Calculated properties

With r2SCAN, we obtain for RbAcS2 (space group R-3m) a formation energy of -2.18 eV/atom.
With r2SCAN, we obtain for Ba2AgAu (space group Amm2) a formation energy of -0.52 eV/atom.